DFT (PBEsol) predicts that orthorhombic zirconium monotelluride (Pnma) (in the TiTe lattice) has a N(E) within ~0.2 eV of EF of 0.445 states/eV per atom.
DFT (PBEsol) gives orthorhombic TiTa2Mo3 (Cmm2) a N(E) within ~0.2 eV of EF of 1.017 states/eV per atom, a GH of 73.73 GPa, a Young's modulus (Voigt–Reuss–Hill average) of 198.6 GPa, a ħω_p (directional average) of 6.109 eV, a ρ × λ (directional average) of 7.044 10⁻¹⁶ Ω m² and a Hill-averaged Poisson ratio of 0.347.
r2SCAN meta-GGA predicts that tetragonal TiAlSe (P4/nmm) (in the ZrAlSe lattice) has a N(E) within ~0.2 eV of EF of 0.672 states/eV per atom.
SCAN gives trigonal Y2Cu2GeSn (P3m1) a N(E) within ~0.2 eV of EF of 0.155 states/eV per atom.